Relaxed structures from a DFT study of a neutral Te atom on Si's site in clean Si(001)-2×1, strained by −3.0% in its plane

They can include metastable forms and reference structures, such as a clean host or a free molecule. Learned potentials proposed many of the starting structures, and made any amorphous part.

A slab (H32Si223Te), relaxed in r2SCAN+rVV10 with the first 64 atoms held:
256
Lattice="14.9135 0 0 0 14.9135 0 0 0 32.5" pbc="T T F"
H 1.111 1.864 6
H 2.618 1.864 6
H 4.839 1.864 6
H 6.346 1.864 6
H 8.568 1.864 6
H 10.074 1.864 6
H 12.296 1.864 6
H 13.803 1.864 6
H 1.111 5.593 6
H 2.618 5.593 6
H 4.839 5.593 6
H 6.346 5.593 6
H 8.568 5.593 6
H 10.074 5.593 6
H 12.296 5.593 6
H 13.803 5.593 6
H 1.111 9.321 6
H 2.618 9.321 6
H 4.839 9.321 6
H 6.346 9.321 6
H 8.568 9.321 6
H 10.074 9.321 6
H 12.296 9.321 6
H 13.803 9.321 6
H 1.111 13.049 6
H 2.618 13.049 6
H 4.839 13.049 6
H 6.346 13.049 6
H 8.568 13.049 6
H 10.074 13.049 6
H 12.296 13.049 6
H 13.803 13.049 6
Si 0 1.864 6.993
Si 3.728 1.864 6.993
Si 7.457 1.864 6.993
Si 11.185 1.864 6.993
Si 0 5.593 6.993
Si 3.728 5.593 6.993
Si 7.457 5.593 6.993
Si 11.185 5.593 6.993
Si 0 9.321 6.993
Si 3.728 9.321 6.993
Si 7.457 9.321 6.993
Si 11.185 9.321 6.993
Si 0 13.049 6.993
Si 3.728 13.049 6.993
Si 7.457 13.049 6.993
Si 11.185 13.049 6.993
Si 0 0 8.38
Si 3.728 0 8.38
Si 7.457 0 8.38
Si 11.185 0 8.38
Si 0 3.728 8.38
Si 3.728 3.728 8.38
Si 7.457 3.728 8.38
Si 11.185 3.728 8.38
Si 0 7.457 8.38
Si 3.728 7.457 8.38
Si 7.457 7.457 8.38
Si 11.185 7.457 8.38
Si 0 11.185 8.38
Si 3.728 11.185 8.38
Si 7.457 11.185 8.38
Si 11.185 11.185 8.38
Si 1.865 0 9.764
Si 5.593 0 9.772
Si 9.321 0 9.764
Si 13.049 0 9.772
Si 1.864 3.728 9.764
Si 5.592 3.728 9.772
Si 9.321 3.728 9.764
Si 13.049 3.728 9.772
Si 1.864 7.457 9.764
Si 5.593 7.457 9.771
Si 9.321 7.457 9.764
Si 13.049 7.457 9.771
Si 1.864 11.185 9.764
Si 5.592 11.185 9.771
Si 9.321 11.185 9.764
Si 13.049 11.185 9.771
Si 1.865 1.864 11.149
Si 9.321 1.864 11.15
Si 1.864 5.593 11.149
Si 9.321 5.593 11.149
Si 1.865 9.322 11.149
Si 9.321 9.321 11.15
Si 9.321 13.049 11.149
Si 5.593 1.864 11.163
Si 13.049 1.864 11.164
Si 5.592 5.593 11.163
Si 13.049 5.593 11.163
Si 5.593 9.321 11.163
Si 13.049 9.321 11.163
Si 1.865 13.049 11.15
Si 5.593 13.049 11.163
Si 13.048 13.049 11.162
Si 0.009 1.863 12.545
Si 3.721 1.863 12.545
Si 7.465 1.863 12.546
Si 11.177 1.864 12.546
Si 0.008 5.593 12.544
Si 3.72 5.594 12.545
Si 7.465 5.593 12.545
Si 11.176 5.594 12.545
Si 0.008 9.322 12.544
Si 3.721 9.321 12.545
Si 7.465 9.321 12.545
Si 11.177 9.322 12.546
Si 0.006 13.049 12.543
Si 3.721 13.049 12.546
Si 7.465 13.048 12.545
Si 11.176 13.049 12.546
Si 3.712 0 13.936
Si 11.167 -0.001 13.936
Si 0.018 3.729 13.933
Si 3.718 3.729 13.932
Si 7.475 3.728 13.934
Si 11.175 3.729 13.934
Si 0.009 7.458 13.933
Si 3.71 7.458 13.936
Si 7.466 7.457 13.934
Si 11.167 7.458 13.936
Si 0.016 11.186 13.934
Si 3.721 11.184 13.936
Si 7.475 11.185 13.936
Si 11.174 11.186 13.936
Si 0.009 14.912 13.934
Si 7.467 14.912 13.935
Si 13.045 -0.001 15.299
Si 1.869 3.729 15.348
Si 5.597 3.729 15.294
Si 13.054 3.73 15.296
Si 5.588 7.46 15.298
Si 13.045 7.46 15.297
Si 1.868 11.187 15.347
Si 5.6 11.184 15.301
Si 13.053 11.187 15.298
Si 1.859 14.909 15.348
Si 5.59 14.909 15.3
Si 9.326 3.728 15.35
Si 1.858 7.459 15.35
Si 9.315 7.459 15.352
Si 9.325 11.185 15.353
Si 9.315 14.91 15.352
Si 1.857 1.862 16.743
Si 5.593 1.865 16.672
Si 9.322 1.863 16.748
Si 13.048 1.866 16.675
Si 1.863 5.593 16.749
Si 5.593 5.593 16.673
Si 9.322 5.594 16.75
Si 13.052 5.595 16.673
Si 1.858 9.325 16.747
Si 5.597 9.321 16.684
Si 13.045 9.323 16.678
Si 5.597 13.046 16.684
Si 13.051 13.049 16.679
Si 9.318 9.321 16.754
Si 1.871 13.046 16.752
Si 9.321 13.048 16.755
Si 3.759 1.849 18.088
Si 7.419 1.862 18.099
Si 11.222 1.861 18.103
Si 14.873 1.868 18.102
Si 3.767 5.597 18.099
Si 7.419 5.595 18.101
Si 11.225 5.599 18.099
Si 14.876 5.593 18.103
Si 3.76 9.332 18.097
Si 7.422 9.324 18.116
Si 11.219 9.325 18.107
Si 14.872 9.327 18.102
Si 3.77 13.041 18.111
Si 7.423 13.039 18.113
Si 11.224 13.048 18.105
Si 14.883 13.046 18.101
Si 7.422 0.001 19.487
Si 11.267 -0.001 19.494
Si 14.882 -0.001 19.484
Si 3.746 3.717 19.465
Si 7.382 3.73 19.487
Si 11.224 3.733 19.482
Si 14.825 3.73 19.496
Si 7.428 7.449 19.5
Si 3.795 7.469 19.482
Si 11.269 7.458 19.495
Si 14.87 7.461 19.487
Si 3.775 11.18 19.51
Si 7.386 11.181 19.517
Si 11.216 11.189 19.498
Si 14.836 11.187 19.498
Si 3.81 14.91 19.495
Si 9.343 0.001 20.765
Si 1.838 3.724 20.764
Si 9.302 3.722 20.77
Si 1.878 7.47 20.764
Si 9.353 7.493 20.783
Si 1.843 11.182 20.777
Si 9.305 11.171 20.798
Si 1.888 14.912 20.768
Si 5.551 3.676 20.955
Si 13.01 3.735 20.994
Si 5.608 7.515 20.975
Si 13.078 7.466 20.993
Si 5.575 11.164 21.017
Si 13.02 11.187 20.985
Si 5.626 14.904 20.987
Si 13.086 14.907 20.981
Si 1.866 1.863 22.138
Si 9.341 1.864 22.136
Si 1.836 5.597 22.116
Si 9.449 5.596 22.107
Si 1.865 13.051 22.141
Si 9.321 13.059 22.141
Si 1.871 9.321 22.154
Si 9.309 9.327 22.19
Si 5.399 5.588 22.279
Si 5.589 1.847 22.423
Si 13.055 1.858 22.401
Si 13.022 5.602 22.42
Si 13.037 9.331 22.415
Si 5.6 13.046 22.421
Si 13.044 13.049 22.413
Si 5.646 9.323 22.486
Si 3.631 1.731 23.711
Si 11.113 1.71 23.702
Si 0.093 1.977 23.696
Si 7.564 1.966 23.677
Si 0.078 5.481 23.69
Si 3.571 5.715 23.718
Si 3.647 9.192 23.711
Si 11.099 9.173 23.719
Si 0.083 9.442 23.7
Si 0.089 12.93 23.699
Si 7.554 12.931 23.712
Si 11.085 13.146 23.696
Si 3.637 13.159 23.699
Te 7.512 5.703 23.798
Si 11.095 5.744 23.784
Si 7.617 9.305 23.772
Si 2.706 3.706 24.443
Si 10.239 3.707 24.42
Si 0.98 7.463 24.45
Si 2.738 11.174 24.449
Si 10.184 11.156 24.432
Si 0.993 14.908 24.448
Si 8.474 14.905 24.451
Si 0.51 3.731 25.23
Si 0.537 11.186 25.233
Si 7.995 11.161 25.202
Si 3.192 14.898 25.244
Si 10.671 14.89 25.245
Si 8.048 3.611 25.325
Si 3.179 7.462 25.26
Si 10.561 7.49 25.262
Si 8.071 7.673 25.451

A slab (H32Si223Te), relaxed in r2SCAN+rVV10 with the first 64 atoms held:
256
Lattice="14.9135 0 0 0 14.9135 0 0 0 32.5" pbc="T T F"
H 1.111 1.864 6
H 2.618 1.864 6
H 4.839 1.864 6
H 6.346 1.864 6
H 8.568 1.864 6
H 10.074 1.864 6
H 12.296 1.864 6
H 13.803 1.864 6
H 1.111 5.593 6
H 2.618 5.593 6
H 4.839 5.593 6
H 6.346 5.593 6
H 8.568 5.593 6
H 10.074 5.593 6
H 12.296 5.593 6
H 13.803 5.593 6
H 1.111 9.321 6
H 2.618 9.321 6
H 4.839 9.321 6
H 6.346 9.321 6
H 8.568 9.321 6
H 10.074 9.321 6
H 12.296 9.321 6
H 13.803 9.321 6
H 1.111 13.049 6
H 2.618 13.049 6
H 4.839 13.049 6
H 6.346 13.049 6
H 8.568 13.049 6
H 10.074 13.049 6
H 12.296 13.049 6
H 13.803 13.049 6
Si 0 1.864 6.993
Si 3.728 1.864 6.993
Si 7.457 1.864 6.993
Si 11.185 1.864 6.993
Si 0 5.593 6.993
Si 3.728 5.593 6.993
Si 7.457 5.593 6.993
Si 11.185 5.593 6.993
Si 0 9.321 6.993
Si 3.728 9.321 6.993
Si 7.457 9.321 6.993
Si 11.185 9.321 6.993
Si 0 13.049 6.993
Si 3.728 13.049 6.993
Si 7.457 13.049 6.993
Si 11.185 13.049 6.993
Si 0 0 8.38
Si 3.728 0 8.38
Si 7.457 0 8.38
Si 11.185 0 8.38
Si 0 3.728 8.38
Si 3.728 3.728 8.38
Si 7.457 3.728 8.38
Si 11.185 3.728 8.38
Si 0 7.457 8.38
Si 3.728 7.457 8.38
Si 7.457 7.457 8.38
Si 11.185 7.457 8.38
Si 0 11.185 8.38
Si 3.728 11.185 8.38
Si 7.457 11.185 8.38
Si 11.185 11.185 8.38
Si 1.864 0 9.764
Si 5.593 0 9.771
Si 9.321 0 9.764
Si 13.049 0.001 9.771
Si 1.864 3.728 9.764
Si 5.593 3.728 9.771
Si 9.321 3.728 9.764
Si 13.049 3.728 9.772
Si 1.864 7.457 9.765
Si 5.593 7.457 9.772
Si 9.321 7.457 9.765
Si 13.05 7.457 9.772
Si 1.864 11.185 9.764
Si 5.593 11.185 9.771
Si 9.321 11.185 9.764
Si 13.049 11.185 9.772
Si 1.863 1.864 11.15
Si 9.322 1.864 11.15
Si 1.864 5.592 11.149
Si 9.322 5.592 11.149
Si 1.863 9.321 11.15
Si 9.322 9.321 11.15
Si 1.863 13.05 11.149
Si 9.321 13.05 11.149
Si 5.593 1.864 11.163
Si 13.05 1.864 11.164
Si 5.593 5.592 11.163
Si 13.049 5.593 11.163
Si 5.593 9.321 11.163
Si 13.05 9.321 11.164
Si 5.593 13.049 11.163
Si 13.047 13.05 11.161
Si 0.008 1.863 12.547
Si 3.721 1.863 12.544
Si 7.465 1.863 12.545
Si 11.178 1.863 12.546
Si 0.008 5.591 12.546
Si 3.72 5.592 12.544
Si 7.465 5.591 12.545
Si 11.177 5.592 12.546
Si 0.008 9.322 12.548
Si 3.721 9.322 12.544
Si 7.465 9.322 12.546
Si 11.177 9.322 12.547
Si 0.005 13.05 12.543
Si 7.465 13.05 12.545
Si 3.72 13.051 12.544
Si 11.177 13.051 12.545
Si 3.714 0.001 13.936
Si 7.469 -0.001 13.936
Si 11.169 0 13.937
Si 0.016 3.728 13.937
Si 3.718 3.727 13.932
Si 7.477 3.727 13.934
Si 11.177 3.727 13.935
Si 0.01 7.455 13.934
Si 3.71 7.457 13.932
Si 7.467 7.456 13.933
Si 11.168 7.457 13.935
Si 0.012 11.189 13.935
Si 3.717 11.187 13.932
Si 7.475 11.187 13.935
Si 11.175 11.187 13.935
Si 0.011 14.911 13.934
Si 5.592 -0.001 15.3
Si 1.87 3.727 15.35
Si 5.597 3.724 15.294
Si 13.053 3.725 15.302
Si 1.86 7.457 15.35
Si 5.587 7.459 15.293
Si 13.045 7.454 15.298
Si 1.866 11.193 15.345
Si 5.595 11.192 15.295
Si 13.049 11.186 15.303
Si 1.861 14.911 15.35
Si 13.047 14.91 15.299
Si 9.317 0 15.354
Si 9.328 3.725 15.351
Si 9.316 7.456 15.35
Si 9.326 11.189 15.352
Si 1.865 1.861 16.748
Si 5.601 1.864 16.68
Si 13.055 1.858 16.68
Si 1.864 5.591 16.749
Si 5.59 5.591 16.667
Si 9.326 5.59 16.748
Si 13.047 5.591 16.68
Si 1.851 9.329 16.738
Si 5.587 9.326 16.669
Si 9.32 9.323 16.747
Si 13.043 9.317 16.678
Si 13.05 13.05 16.684
Si 5.597 13.05 16.683
Si 9.327 1.863 16.754
Si 1.873 13.051 16.754
Si 9.323 13.051 16.757
Si 3.768 1.853 18.097
Si 7.427 1.861 18.11
Si 11.23 1.85 18.107
Si 14.883 1.861 18.107
Si 3.769 5.592 18.099
Si 7.417 5.587 18.088
Si 11.22 5.588 18.111
Si 14.876 5.585 18.102
Si 3.752 9.344 18.082
Si 7.415 9.336 18.093
Si 11.216 9.311 18.107
Si 14.87 9.322 18.101
Si 14.884 13.049 18.102
Si 3.774 13.06 18.114
Si 7.423 13.055 18.112
Si 11.222 13.056 18.113
Si 3.83 0.008 19.513
Si 7.441 0.001 19.508
Si 3.76 3.719 19.48
Si 7.387 3.735 19.492
Si 11.239 3.717 19.49
Si 14.835 3.725 19.499
Si 11.246 7.449 19.509
Si 3.771 7.478 19.459
Si 7.411 7.46 19.459
Si 14.853 7.452 19.483
Si 3.769 11.191 19.497
Si 7.38 11.189 19.501
Si 11.225 11.179 19.486
Si 14.839 11.185 19.492
Si 11.267 14.911 19.517
Si 14.89 14.909 19.494
Si 1.902 -0.001 20.775
Si 9.352 0.011 20.81
Si 1.846 3.717 20.772
Si 9.31 3.679 20.765
Si 1.863 7.458 20.755
Si 9.305 7.455 20.779
Si 1.845 11.188 20.773
Si 9.306 11.188 20.768
Si 5.599 7.522 20.926
Si 5.649 0.024 21.013
Si 13.096 0.001 20.994
Si 5.566 3.681 20.975
Si 13.031 3.714 21.001
Si 13.063 7.434 21
Si 5.57 11.204 21
Si 13.024 11.184 20.981
Si 1.844 5.595 22.122
Si 9.503 5.56 22.076
Si 1.856 9.315 22.128
Si 9.318 9.322 22.14
Si 1.88 13.049 22.149
Si 1.889 1.859 22.151
Si 9.378 1.863 22.193
Si 5.389 5.631 22.246
Si 9.338 13.037 22.153
Si 13.049 1.852 22.429
Si 13.023 5.577 22.438
Si 5.582 9.329 22.42
Si 13.055 9.315 22.397
Si 13.064 13.042 22.409
Si 5.617 13.066 22.435
Si 5.662 1.871 22.481
Si 3.667 1.748 23.709
Si 11.11 1.886 23.726
Si 0.105 1.98 23.697
Si 0.085 5.461 23.7
Si 3.587 5.731 23.712
Si 3.617 9.206 23.693
Si 11.098 9.226 23.69
Si 0.091 9.432 23.699
Si 7.543 9.512 23.704
Si 0.104 12.931 23.703
Si 7.581 12.962 23.718
Si 3.654 13.18 23.716
Si 11.121 13.178 23.71
Si 7.635 2.017 23.776
Te 7.532 5.466 23.778
Si 11.087 5.539 23.778
Si 0.988 7.446 24.442
Si 2.738 11.2 24.446
Si 1.002 0.001 24.453
Si 8.529 0.016 24.455
Si 2.741 3.718 24.451
Si 8.682 7.679 24.484
Si 10.205 11.211 24.458
Si 3.203 0.009 25.247
Si 10.724 0.048 25.183
Si 0.542 3.722 25.24
Si 10.707 3.693 25.151
Si 10.826 7.422 25.225
Si 0.54 11.18 25.233
Si 3.187 7.476 25.254
Si 8.003 11.223 25.265
Si 8.308 3.576 25.493

A slab (H32Si223Te), relaxed in r2SCAN+rVV10 with the first 64 atoms held:
256
Lattice="14.9135 0 0 0 14.9135 0 0 0 32.5" pbc="T T F"
H 1.111 1.864 6
H 2.618 1.864 6
H 4.839 1.864 6
H 6.346 1.864 6
H 8.568 1.864 6
H 10.074 1.864 6
H 12.296 1.864 6
H 13.803 1.864 6
H 1.111 5.593 6
H 2.618 5.593 6
H 4.839 5.593 6
H 6.346 5.593 6
H 8.568 5.593 6
H 10.074 5.593 6
H 12.296 5.593 6
H 13.803 5.593 6
H 1.111 9.321 6
H 2.618 9.321 6
H 4.839 9.321 6
H 6.346 9.321 6
H 8.568 9.321 6
H 10.074 9.321 6
H 12.296 9.321 6
H 13.803 9.321 6
H 1.111 13.049 6
H 2.618 13.049 6
H 4.839 13.049 6
H 6.346 13.049 6
H 8.568 13.049 6
H 10.074 13.049 6
H 12.296 13.049 6
H 13.803 13.049 6
Si 0 1.864 6.993
Si 3.728 1.864 6.993
Si 7.457 1.864 6.993
Si 11.185 1.864 6.993
Si 0 5.593 6.993
Si 3.728 5.593 6.993
Si 7.457 5.593 6.993
Si 11.185 5.593 6.993
Si 0 9.321 6.993
Si 3.728 9.321 6.993
Si 7.457 9.321 6.993
Si 11.185 9.321 6.993
Si 0 13.049 6.993
Si 3.728 13.049 6.993
Si 7.457 13.049 6.993
Si 11.185 13.049 6.993
Si 0 0 8.38
Si 3.728 0 8.38
Si 7.457 0 8.38
Si 11.185 0 8.38
Si 0 3.728 8.38
Si 3.728 3.728 8.38
Si 7.457 3.728 8.38
Si 11.185 3.728 8.38
Si 0 7.457 8.38
Si 3.728 7.457 8.38
Si 7.457 7.457 8.38
Si 11.185 7.457 8.38
Si 0 11.185 8.38
Si 3.728 11.185 8.38
Si 7.457 11.185 8.38
Si 11.185 11.185 8.38
Si 1.864 0 9.764
Si 5.592 0 9.771
Si 9.321 0 9.764
Si 13.049 0 9.771
Si 1.864 3.728 9.764
Si 5.593 3.728 9.771
Si 9.321 3.728 9.764
Si 13.049 3.728 9.771
Si 1.864 7.457 9.764
Si 5.592 7.457 9.771
Si 9.321 7.457 9.764
Si 13.049 7.457 9.771
Si 1.864 11.185 9.764
Si 5.593 11.185 9.771
Si 9.321 11.185 9.764
Si 13.05 11.185 9.771
Si 1.863 1.864 11.15
Si 9.322 1.864 11.15
Si 1.863 5.593 11.15
Si 9.322 5.592 11.15
Si 1.863 9.321 11.15
Si 9.322 9.321 11.15
Si 1.864 13.05 11.15
Si 9.321 13.049 11.15
Si 5.593 1.864 11.163
Si 13.049 1.864 11.163
Si 5.593 5.593 11.163
Si 13.049 5.593 11.163
Si 5.593 9.321 11.163
Si 13.05 9.321 11.163
Si 5.593 13.049 11.163
Si 13.049 13.049 11.161
Si 0.007 1.863 12.546
Si 3.72 1.863 12.544
Si 7.464 1.862 12.545
Si 11.178 1.864 12.546
Si 0.007 5.593 12.546
Si 3.72 5.592 12.545
Si 7.465 5.593 12.545
Si 11.178 5.592 12.546
Si 0.007 9.321 12.546
Si 3.721 9.323 12.545
Si 7.465 9.322 12.545
Si 11.178 9.322 12.546
Si 3.721 13.049 12.545
Si 7.464 13.05 12.545
Si 11.178 13.048 12.544
Si 0.007 13.05 12.544
Si 0.011 -0.001 13.935
Si 3.716 0 13.934
Si 7.471 0 13.936
Si 0.009 3.728 13.933
Si 3.71 3.728 13.933
Si 7.47 3.727 13.932
Si 11.171 3.728 13.936
Si 0.014 7.457 13.936
Si 3.715 7.458 13.932
Si 7.475 7.457 13.933
Si 11.176 7.457 13.933
Si 0.012 11.187 13.933
Si 3.714 11.186 13.936
Si 7.469 11.186 13.934
Si 11.174 11.186 13.935
Si 11.174 14.912 13.933
Si 1.859 3.727 15.349
Si 5.59 3.724 15.293
Si 9.318 3.726 15.35
Si 13.048 3.727 15.302
Si 1.868 7.459 15.35
Si 5.595 7.461 15.293
Si 9.326 7.458 15.349
Si 13.051 7.458 15.301
Si 1.861 11.189 15.349
Si 5.592 11.188 15.3
Si 9.32 11.19 15.347
Si 13.051 11.188 15.3
Si 1.865 14.909 15.347
Si 5.593 14.91 15.3
Si 9.324 14.91 15.349
Si 13.047 14.911 15.3
Si 1.85 1.86 16.744
Si 5.588 1.864 16.678
Si 9.325 1.86 16.748
Si 13.041 1.861 16.679
Si 1.856 5.593 16.747
Si 5.593 5.593 16.665
Si 9.33 5.592 16.747
Si 13.049 5.593 16.679
Si 1.86 9.325 16.748
Si 5.597 9.321 16.677
Si 9.336 9.326 16.744
Si 13.058 9.324 16.679
Si 5.593 13.049 16.685
Si 13.049 13.049 16.684
Si 1.863 13.05 16.753
Si 9.322 13.049 16.753
Si 3.753 1.847 18.092
Si 7.42 1.842 18.096
Si 11.217 1.866 18.112
Si 14.867 1.851 18.103
Si 3.767 5.589 18.088
Si 7.419 5.596 18.087
Si 11.224 5.587 18.108
Si 14.875 5.598 18.108
Si 3.765 9.343 18.096
Si 7.433 9.338 18.092
Si 11.232 9.334 18.103
Si 14.882 9.319 18.112
Si 3.763 13.047 18.108
Si 11.219 13.047 18.107
Si 7.422 13.052 18.108
Si 14.879 13.051 18.107
Si 3.741 3.723 19.473
Si 7.45 3.725 19.463
Si 11.249 3.728 19.51
Si 14.845 3.723 19.475
Si 3.735 7.46 19.463
Si 7.445 7.462 19.472
Si 11.254 7.463 19.475
Si 14.851 7.457 19.51
Si 3.799 11.189 19.511
Si 7.427 11.188 19.497
Si 11.26 11.19 19.508
Si 14.878 11.187 19.494
Si 3.758 14.911 19.498
Si 7.386 14.91 19.512
Si 11.22 14.912 19.494
Si 14.839 14.909 19.508
Si 1.835 3.709 20.775
Si 9.33 3.714 20.804
Si 1.856 7.471 20.804
Si 9.35 7.477 20.775
Si 1.878 11.186 20.79
Si 9.34 11.191 20.792
Si 1.846 14.908 20.792
Si 9.307 14.912 20.79
Si 5.603 3.546 20.877
Si 5.583 7.64 20.876
Si 13.066 3.726 21
Si 13.033 7.459 21
Si 5.625 11.195 20.994
Si 13.081 11.19 20.994
Si 5.56 14.904 20.994
Si 13.018 14.908 20.994
Si 1.806 5.576 22.117
Si 9.379 5.609 22.116
Si 1.838 1.861 22.153
Si 9.316 1.853 22.17
Si 1.87 9.332 22.17
Si 9.347 9.324 22.153
Si 1.865 13.046 22.16
Si 9.32 13.052 22.16
Si 13.043 1.857 22.417
Si 13.049 5.592 22.42
Si 13.055 9.328 22.417
Si 5.592 13.049 22.433
Si 13.049 13.049 22.424
Si 5.577 1.829 22.468
Te 5.592 5.593 22.505
Si 5.608 9.357 22.467
Si 0.081 1.737 23.701
Si 7.557 1.75 23.723
Si 3.59 1.978 23.705
Si 11.095 1.97 23.708
Si 11.104 5.485 23.716
Si 0.08 5.701 23.717
Si 0.091 9.216 23.708
Si 7.594 9.207 23.705
Si 3.628 9.434 23.722
Si 11.104 9.449 23.701
Si 3.637 12.916 23.713
Si 11.093 12.936 23.708
Si 0.092 13.162 23.708
Si 7.548 13.181 23.713
Si 3.345 5.405 23.856
Si 7.838 5.778 23.854
Si 0.918 3.713 24.53
Si 10.265 7.473 24.529
Si 0.985 11.188 24.472
Si 8.447 11.205 24.46
Si 2.737 14.893 24.459
Si 10.201 14.911 24.472
Si 8.476 3.686 24.56
Si 2.71 7.498 24.561
Si 10.695 3.719 25.243
Si 0.49 7.468 25.243
Si 10.645 11.19 25.232
Si 0.54 14.909 25.231
Si 7.997 0.001 25.254
Si 3.189 11.183 25.255
Si 3.128 3.629 25.357
Si 8.056 7.553 25.356
